CoUS3 (Pnma) by r²SCAN -> bulk elastic modulus 84 GPa
MgNi7As2 (I4/mmm) by r²SCAN -> bulk elastic modulus 161 GPa
ZrTa2 (P63/mmc) by r²SCAN -> bulk elastic modulus 158 GPa
Mg14TiZn (P-6m2) by r²SCAN -> bulk elastic modulus 44 GPa